{"formula": "tetragonal GaInIr₂", "sg": "P4/mmm, No. 123", "xc": "MS-PBEl", "D(E) averaged from about 0.2 eV below to about 0.2 eV above EF [states/eV per atom]": 0.308, "mean Fermi velocity ⟨vF⟩ [10⁵ m/s]": 8.081}